Simulation summary

Heusler LiNi₂Sn | DFT (r2SCAN) | mass per unit volume 7.69 g/cm^3 | formation energy ΔE_cp relative to the most competing phases 13 meV/atom | cohesive energy 3.76 eV per atom | DOS at the Fermi level 0.57 per eV per atom
K2Mo3As3 [P-6m2] | DFT (PBE) | mass per unit volume 4.82 g/cm^3 | formation energy ΔE_cp relative to the most competing phases -44 meV/atom | cohesive energy 4.05 eV per atom | DOS at the Fermi level 0.48 per eV per atom
UGa2 [P6/mmm] | DFT (r2SCAN) | mass per unit volume 9.82 g/cm^3 | cohesive energy 4.10 eV per atom | DOS at the Fermi level 0.637 per eV per atom [measured: density = 10.3 g/cm³ (AlB2 type, 298 K, X-ray density, X-ray diffraction)]
BaFe₃Ge₅ [P6/mmm] | DFT (r2SCAN) | mass per unit volume 6.17 g/cm^3 | cohesive energy 4.12 eV per atom | DOS at the Fermi level 0.353 per eV per atom
ZnInGaS₄ [R3m] | r2SCAN+rVV10 | mass per unit volume 4.27 g/cm^3 | formation energy ΔE_cp relative to the most competing phases 81 meV/atom | cohesive energy 3.59 eV per atom
ZnMnWBr7 [C2/m] | r2SCAN+U+rVV10 | mass per unit volume 4.90 g/cm^3 | formation energy ΔE_cp relative to the most competing phases 40 meV/atom
LiAlB₈ [Cmmm] | DFT (PBE) | mass per unit volume 2.07 g/cm^3 | formation energy ΔE_cp relative to the most competing phases 327 meV/atom | cohesive energy 5.35 eV per atom | DOS at the Fermi level 0.17 per eV per atom
CsPbAs [P3m1] | r2SCAN+rVV10 | mass per unit volume 6.19 g/cm^3 | cohesive energy 2.78 eV per atom